Calculations on a defect pair of Ge replacing Ga and F replacing N (Ge_Ga–F_N) in wurtzite gallium(III) nitride (space group P6₃mc, no. 186) (net spin moment: 1 μB for charge +2, 0 μB for charge +1) with HSE (remark: one charge is never the lowest (negative U); the pair isn't bound at some charges) yield a configuration-coordinate difference ΔQ between the q = +2 and q = +1 equilibrium geometries of 2.73 amu^½ Å and a peak atomic displacement for the +2/+1 charge-state pair of 0.34 Å.
Calculations on a defect pair of H in an interstitial position and Ta replacing Hf (Hᵢ–Ta_Hf) in baddeleyite-type hafnium dioxide (spin magnetic moments of 1 and 2 μB in charge states -1 and -2, respectively, metastable in charge state -1) with HISS (remark: the pair isn't bound at some charges) yield a configuration-coordinate difference ΔQ between the q = -1 and q = -2 equilibrium geometries of 1.72 amu^½ Å and a peak atomic displacement for the -1/-2 charge-state pair of 0.15 Å.
With HSE, we obtain for a defect pair of P replacing Si and P replacing Si (P_Si–P_Si) in α-quartz silicon dioxide (space group P3₂21, no. 154) (net spin moment: 1 μB for charge +1, 0 μB for charge 0) (remark: one charge is never the lowest (negative U)) a configuration-coordinate difference ΔQ between the q = +1 and q = 0 equilibrium geometries of 4.46 amu^½ Å and a peak atomic displacement for the +1/0 charge-state pair of 0.65 Å.